First-principles data

DFT (r2SCAN) predicts that MgHf2N3 (C2/m) has an average volume per atom of 11.2 A^3/atom. r2SCAN+rVV10 predicts that the (231) face of tetragonal Ga(NO₂)(NO₃)₄ (I4̄) (remark: perhaps lowered by a distortion) has a γ_surf of 0.31 J/m^2. DFT (r2SCAN) predicts that the (010) face of orthorhombic SrCu₂SiSe₄ (I222) has an ionization energy of 4.99 eV. As measured, ZnSnP2 (I-42d) has a formation enthalpy of -86.6 kJ/mol. hybrid DFT (HSE06) gives chalcopyrite ZnSnP2 (I-42d) an E_form of -0.26 eV/atom.